Calculated properties

Calculations on SnGe₇Se₅TeS₂ (Pm, #6) with rev-vdW-DF2 yield an electron band mass of 0.24 m_e. Calculations on Li₄SnGe₃N₄O₄ (P1, #1) with PBEsol yield an electron band mass of 0.38 m_e. With r2SCAN, we obtain for Lu2SO2 (Ima2) an electron band mass of 0.51 m_e. Calculations on ordered AlP₀.₅As₀.₅ (R3m, #160) with r2SCAN yield an electron band mass of 0.32 m_e. With LDA, we obtain for a sheet of WMoS₃Se (Cm, #8) (1-layer-thick film) an electron band mass of 0.41 m_e. Calculations on Ta2W2O11 (R-3m) with LDA yield an electron band mass of 0.67 m_e. Calculations on Na₃Ag₂Cl₅ (R-3m, #166) with PBE yield an electron band mass of 0.39 m_e. With PBEsol, we obtain for MgZnSc3AlO8 (R3m) an electron band mass of 0.41 m_e. Calculations on a sheet of 1T-hafnium disulphide (P-3m1, #164) (1-layer-thick film) with PBE+D3(BJ) yield an electron band mass of 0.42 m_e. With PBE+D3(BJ), we obtain for CaCdI4 (P2/m) an electron band mass of 0.62 m_e. With PBEsol+D3(BJ), we obtain for In₃Al₂As₄Sb (P1, #1) (remark: doubtful: the gap is so narrow that the bands may be inverted) an electron band mass of 0.03 m_e. Calculations on GaBP2 (P3m1) with PBE yield an electron band mass of 0.32 m_e. Calculations on a sheet of Sb₂Te₃ (antimony tritelluride) (R-3m, #166) (1-layer-thick film) with r²SCAN+D3(BJ) yield an electron band mass of 0.11 m_e. With r2SCAN, we obtain for In₂GaAs₃ (Cm, #8) (remark: doubtful: the gap is so narrow that the bands may be inverted) an electron band mass of 0.02 m_e. With r2SCAN, we obtain for LuScSiGeO₇ (P1, #1) an electron band mass of 0.51 m_e. Calculations on Bi₃SbS₂TeSe₃ (Cm, #8) with optB88-vdW (remark: doubtful: the gap is so narrow that the bands may be inverted) yield an electron band mass of 0.28 m_e.